{"compound": "amorphous InGaZnO₄", "system": "Ga atom (bonded to 4 O; 3.09 Å from the defect) at interstitial H (charge +1; as a hydroxyl; nearest metals Zn at 2.3 Å, Ga at 2.4 Å, Zn at 2.8 Å, In at 3.0 Å and Ga at 3.1 Å)", "method": "r²SCAN", "remark": "not checked against measurements; a learned potential made the glass; the structure isn't a minimum in HSE06; includes a lasting rearrangement of the glass; without the cell's charged background, about 0.2 eV higher per unit of positive charge; with the core hole its sign may differ", "initial-state Ga 1s binding-energy shift (relative to its element's mean in the defect-free film) [eV]": 0.02, "initial-state Ga 1s binding-energy shift (relative to the same atom without the defect) [eV]": 0.04}